DFT results

r²SCAN+rVV10 gives a shorted capacitor of wurtzite Zn0.67Mg0.33O (0001) between Mo-ended MoN(0001) electrodes (8 cation planes thick, ordered alloy with zigzag chains of the rarer cation, NiAs-type MoN strained to fit the film, single domain, planes counted from the interface that the polarization points away from) (remark: not checked against measurements; an interface reacted) an out-of-plane component of the cation–anion relative polar displacement for cation layer 1 of 0.93 Å, an out-of-plane component of the cation–anion relative polar displacement for cation layer 2 of 0.61 Å, an out-of-plane component of the cation–anion relative polar displacement for cation layer 3 of 0.61 Å, an out-of-plane component of the cation–anion relative polar displacement for cation layer 4 of 0.61 Å, an out-of-plane component of the cation–anion relative polar displacement for cation layer 5 of 0.60 Å and an out-of-plane component of the cation–anion relative polar displacement for cation layer 6 of 0.58 Å.

r²SCAN+rVV10 gives a shorted capacitor of wurtzite AlN (0001) between Ti-ended TiN(111) electrodes (8 cation planes thick, rock-salt TiN strained to fit the film, abrupt single-domain model, with 2/3 N added for each outermost cation at its top interface, polarized away from the top interface, planes counted from the interface that the polarization points away from) (remark: not checked against measurements; an electrode reconstructed) an out-of-plane component of the cation–anion relative polar displacement for cation layer 1 of 0.59 Å, an out-of-plane component of the cation–anion relative polar displacement for cation layer 2 of 0.57 Å, an out-of-plane component of the cation–anion relative polar displacement for cation layer 3 of 0.58 Å, an out-of-plane component of the cation–anion relative polar displacement for cation layer 4 of 0.58 Å, an out-of-plane component of the cation–anion relative polar displacement for cation layer 5 of 0.58 Å and an out-of-plane component of the cation–anion relative polar displacement for cation layer 6 of 0.58 Å.

r²SCAN+rVV10 gives a metal-ferroelectric-metal stack of (001)-oriented P4mm BaTiO$_{3}$ and Al(001) electrodes at zero bias (17 cation planes thick, ending in BaO, fcc Al strained to fit the film, started as one domain, polarity named as it started, planes counted from the interface that the polarization points away from) (remark: not checked against measurements; the film split into two opposed domains, so its polarization and field are only means; an electrode reconstructed) an out-of-plane component of the cation–anion relative polar displacement for cation layer 1 of 0.52 Å, an out-of-plane component of the cation–anion relative polar displacement for cation layer 2 of 0.19 Å, an out-of-plane component of the cation–anion relative polar displacement for cation layer 3 of 0.16 Å, an out-of-plane component of the cation–anion relative polar displacement for cation layer 4 of 0.16 Å, an out-of-plane component of the cation–anion relative polar displacement for cation layer 5 of 0.12 Å and an out-of-plane component of the cation–anion relative polar displacement for cation layer 6 of 0.13 Å.

r²SCAN+rVV10 gives the short-circuited W(110)/Pca2_1-HfO$_{2}$(001)/W(110) heterostructure (8 cation planes thick, bcc W strained to fit the film, abrupt single-domain model, polarization counted from cubic fluorite, with 1 O added for each outermost cation at its top interface, polarized away from the top interface, planes counted from the interface that the polarization points away from) (remark: not checked against measurements) an out-of-plane component of the cation–anion relative polar displacement for cation layer 1 of 0.32 Å, an out-of-plane component of the cation–anion relative polar displacement for cation layer 2 of 0.28 Å, an out-of-plane component of the cation–anion relative polar displacement for cation layer 3 of 0.29 Å, an out-of-plane component of the cation–anion relative polar displacement for cation layer 4 of 0.30 Å, an out-of-plane component of the cation–anion relative polar displacement for cation layer 5 of 0.30 Å and an out-of-plane component of the cation–anion relative polar displacement for cation layer 6 of 0.30 Å.

r²SCAN+rVV10 gives the short-circuited RuAl(001)/wz-Al$_{0.67}$Sc$_{0.33}$N(0001)/RuAl(001) heterostructure with each electrode terminated by its Ru plane (8 cation planes thick, ordered alloy with zigzag chains of the rarer cation, CsCl-type RuAl strained to fit the film, abrupt single-domain model, polarized from bottom to top, with one N moved from the film's outermost layer into the electrode at the top interface, one per 83 Å², neutral cell, planes counted from the interface that the polarization points away from) (remark: not checked against measurements; the electrode is strained by up to 5.5%) an out-of-plane component of the cation–anion relative polar displacement for cation layer 1 of 0.45 Å, an out-of-plane component of the cation–anion relative polar displacement for cation layer 2 of 0.46 Å, an out-of-plane component of the cation–anion relative polar displacement for cation layer 3 of 0.46 Å, an out-of-plane component of the cation–anion relative polar displacement for cation layer 4 of 0.46 Å, an out-of-plane component of the cation–anion relative polar displacement for cation layer 5 of 0.46 Å and an out-of-plane component of the cation–anion relative polar displacement for cation layer 6 of 0.46 Å.

r²SCAN+rVV10 predicts that a shorted capacitor of wurtzite Al0.67Sc0.33N (0001) between Si-ended CoSi2(111) electrodes (8 cation planes thick, ordered alloy with zigzag chains of the rarer cation, fluorite-type CoSi2 strained to fit the film, abrupt single-domain model, polarized from bottom to top, with one N vacancy in the outermost layer at the top interface, one per 83 Å², neutral cell, planes counted from the interface that the polarization points away from) (remark: not checked against measurements; an electrode reconstructed) has an out-of-plane component of the cation–anion relative polar displacement for cation layer 1 of 0.48 Å, an out-of-plane component of the cation–anion relative polar displacement for cation layer 2 of 0.51 Å, an out-of-plane component of the cation–anion relative polar displacement for cation layer 3 of 0.51 Å, an out-of-plane component of the cation–anion relative polar displacement for cation layer 4 of 0.50 Å, an out-of-plane component of the cation–anion relative polar displacement for cation layer 5 of 0.51 Å and an out-of-plane component of the cation–anion relative polar displacement for cation layer 6 of 0.50 Å.